Simulation summary

PBEsol on r2SCAN+rVV10 geometries run on unsupported 6-cation-layer Hf0.5Zr0.5O2 (100) slab cleaved from the antipolar Pbca phase, clean (1×2) surface unit cell, Hf planes alternating with Zr planes, indexed to a 10.0 × 5.2 × 5.1 Å bulk cell (remark: not checked against measurements) finished: surface energy per unit area (mean of both faces) = 1.83 J m-2, energy with respect to the bulk monoclinic (P21/c) phase = 545.6 meV per cation, parent-crystal ΔE vs. bulk monoclinic (P21/c) = 40.9 meV per cation, magnitude of the vacuum-level offset between the two faces = 0.00 eV
LDA on r2SCAN+rVV10 geometries run on M-phase (P21/c) ZrO2 (100) film with 6 layers of metal ions and vacuum on both sides, both in-plane lattice parameters strained by +3%, bare faces (remark: not checked against measurements) finished: surface energy per unit area (mean of both faces, relative to the equally strained crystal) = 1.70 J m-2, energy above the unstrained bulk P21/c phase = 632.1 meV per cation, energy of the equally strained parent crystal relative to the unstrained bulk monoclinic (P21/c) phase = 113.1 meV per cation, magnitude of the vacuum-level offset between the two faces = 0.00 eV
one-shot HSE06 on r2SCAN+rVV10 orbitals and geometries run on M-phase (P21/c) HfO2 (111) film with 5 layers of metal ions and vacuum on both sides, surface loading of 2 H2O for every 49 Å² of each face (remark: the same calculation in r2SCAN+rVV10 missed its lab check) finished: surface energy per unit area (mean of both faces, relative to the crystal and free H2O at 0 K) = 0.37 J m-2, adsorption energy per H2O relative to the bare film (negative if favorable) = -1.484 eV
r2SCAN on r2SCAN+rVV10 geometries run on a free-standing (001) film of 8 cation layers cut from anatase (I41/amd) TiO2, bare (remark: not checked against measurements) finished: surface energy per unit area (mean of both faces) = 1.18 J m-2, magnitude of the vacuum-level offset between the two faces = 0.00 eV
r2SCAN on r2SCAN+rVV10 geometries run on free-standing β-Ga2O3 (010) slab (C2/m phase) with 10 cation layers, bare slab, Miller indices for a 12.2 × 3.0 × 5.8 Å cell (remark: not checked against measurements) finished: surface energy per unit area (mean of both faces) = 1.53 J m-2, energy relative to the bulk β (C2/m) phase = 329.6 meV per cation, magnitude of the vacuum-level offset between the two faces = 0.00 eV